Calculations on an inhibitor layer of 1,3-diisopropylimidazol-2-ylidene (bound by IiPr → C9H15N2* + ½ H2) on pristine Ru(0001) (simulation cell cross-section 1.57 nm²) with rev-vdW-DF2//r²SCAN+rVV10 (remark: r2SCAN+rVV10 missed its lab check on layers' densities and losses; its electronic state is in doubt) yield a coverage-dependent reaction energy per added molecule (1.9 to 2.5 molecules per nm²) of 1.06 eV.

With r²SCAN+rVV10 on rev-vdW-DF2 geometries, we obtain for an ordered monolayer of the thiol C12H23F3S (R-SH → RS* + ½ H2, R = 12,12,12-trifluorododecyl) on clean molybdenum (110) surface (remark: not checked against measurements; a small difference, which magnifies errors) a grafting energy per additional molecule between grafting densities of 3.58 and 4.09 nm⁻² (negative = favourable) of -3.6 eV and a grafting energy per additional molecule between grafting densities of 4.09 and 4.77 nm⁻² (negative = favourable) of -3.7 eV.

With BEEF-vdW on rev-vdW-DF2 geometries, we obtain for an ordered monolayer of the sulfonic acid C18H38O3S (R-SO3H → RSO3* + H*, R = octadecyl, H* on a surface anion) on bare α-Al2O3(0001) slab (remark: not checked against measurements; a small difference, which magnifies errors) a grafting energy per additional molecule between grafting densities of 2.56 and 3.41 nm⁻² (negative = favourable) of -4.4 eV and a grafting energy per additional molecule between grafting densities of 3.41 and 5.11 nm⁻² (negative = favourable) of -1.0 eV.

Calculations on an inhibitor layer of butanal (bound by butanal → C4H8O*, opening a bond of the surface) on a-Si3N4 surface bearing 4.3 NH2 groups and 4.3 NH groups per nm² (simulation cell cross-section 1.16 nm²) with optB88-vdW//r²SCAN+rVV10 (remark: r2SCAN+rVV10 missed its lab check on layers' densities and losses; one more molecule would fit; one patch of a glass that a learned potential made; the slab has a lower form; this layer may not form) yield a coverage-dependent reaction energy per added molecule (0 to 0.9 molecules per nm²) of -1.55 eV and a coverage-dependent reaction energy per added molecule (0.9 to 1.7 molecules per nm²) of -1.08 eV.

With r²SCAN+rVV10, we obtain for an inhibitor layer of imidazole (bound by imidazole + OH* → C3H3N2* + H2O) on amorphous HfO2 with 6.7 OH/nm² (simulation cell cross-section 1.19 nm²) (remark: this method missed its lab check on layers' densities and losses; one patch of a glass that a learned potential made) a coverage-dependent reaction energy per added molecule (0 to 0.8 molecules per nm²) of 0.03 eV, a coverage-dependent reaction energy per added molecule (0.8 to 1.7 molecules per nm²) of 0.47 eV and a coverage-dependent reaction energy per added molecule (1.7 to 2.5 molecules per nm²) of -0.01 eV.

With optB88-vdW//r²SCAN+rVV10, we obtain for an inhibitor layer of benzaldehyde (bound by benzaldehyde → C7H5O* + ½ H2) on bare Cu(111) (1.48 nm² cell) (remark: r2SCAN+rVV10 missed its lab check on layers' densities and losses; the full layer is unfavourable at 200 °C and 100 Pa; this layer may not form) a coverage-dependent reaction energy per added molecule (4 to 4.7 molecules per nm²) of 0.10 eV and a coverage-dependent reaction energy per added molecule (4.7 to 5.4 molecules per nm²) of 1.88 eV.

Calculations on an inhibitor layer of chlorotrimethylsilane (bound by SiMe3Cl → SiC3H9* + Cl*) on pristine TiN(100) (simulation cell cross-section 1.78 nm²) with r²SCAN+rVV10 (remark: this method missed its lab check on layers' densities and losses; its electronic state is in doubt) yield a coverage-dependent reaction energy per added molecule (0 to 0.6 molecules per nm²) of -1.01 eV, a coverage-dependent reaction energy per added molecule (0.6 to 1.1 molecules per nm²) of -0.92 eV, a coverage-dependent reaction energy per added molecule (1.1 to 1.7 molecules per nm²) of -0.72 eV, a coverage-dependent reaction energy per added molecule (1.7 to 2.2 molecules per nm²) of -0.56 eV and a coverage-dependent reaction energy per added molecule (2.2 to 2.8 molecules per nm²) of 1.66 eV.

Calculations on an ordered monolayer of the aminosilane C10H17NSi (O-H* + R-SiMe2(NMe2) → O-SiMe2R* + HNMe2, R = phenyl) on OH-terminated α-quartz SiO2(0001) with 9.7 geminal OH groups per nm² with r²SCAN+rVV10 on rev-vdW-DF2 geometries (remark: not checked against measurements; a small difference, which magnifies errors; at one density or more, includes a rearrangement of the surface) yield a grafting energy per additional molecule between grafting densities of 2.44 and 3.25 nm⁻² (negative = favourable) of 1.3 eV.

Calculations on an ordered monolayer of the phosphonic acid C4H11O3P (R-PO(OH)2 → RPO3* + H2, R = butyl) on clean tungsten (110) surface with r²SCAN+rVV10 on rev-vdW-DF2 geometries (remark: not checked against measurements; a small difference, which magnifies errors) yield a grafting energy per additional molecule between grafting densities of 3.54 and 4.04 nm⁻² (negative = favourable) of -4.1 eV and a grafting energy per additional molecule between grafting densities of 4.04 and 4.72 nm⁻² (negative = favourable) of -3.9 eV.

With optB88-vdW on rev-vdW-DF2 geometries, we obtain for an ordered monolayer of the phosphonic acid C12H11O3P (R-PO(OH)2 → RPO3H* + H*, R = biphenyl-4-yl, H* on a surface anion) on clean Cu2O(111) (remark: not checked against measurements; a non-stoichiometric surface may be more stable; a small difference, which magnifies errors; at one density or more, not every molecule is bonded to the surface; at one density or more, protons moved, so the layer isn't quite the equation's product; at one density or more, includes a rearrangement of the surface) a grafting energy per additional molecule between grafting densities of 3.23 and 4.84 nm⁻² (negative = favourable) of -2.4 eV.

With BEEF-vdW on rev-vdW-DF2 geometries, we obtain for an ordered monolayer of the phosphonic acid C18H39O3P (R-PO(OH)2 → RPO3H* + H*, R = octadecyl, H* on a surface anion) on adsorbate-free anatase TiO2(101) (remark: not checked against measurements; a small difference, which magnifies errors) a grafting energy per additional molecule between grafting densities of 2.58 and 3.45 nm⁻² (negative = favourable) of -2.7 eV.

Calculations on an ordered monolayer of the alkene C12H7F17 (Si-H* + R-CH=CH2 → Si-CH2CH2R*, R = 1H,1H,2H,2H-perfluorodecyl) on H–Si(111) (one H on each surface Si) with BEEF-vdW on rev-vdW-DF2 geometries (remark: not checked against measurements; a small difference, which magnifies errors) yield a grafting energy per additional molecule between grafting densities of 2.23 and 2.61 nm⁻² (negative = favourable) of -2.0 eV and a grafting energy per additional molecule between grafting densities of 2.61 and 3.13 nm⁻² (negative = favourable) of -2.2 eV.